Simulation summary

Task: estimate the r²SCANh result for hcp Tc in P63/mmc.
Answer: Debye temperature 467 K
Experiment gives Tc (P63/mmc) a Debye temperature of 411 K (A3).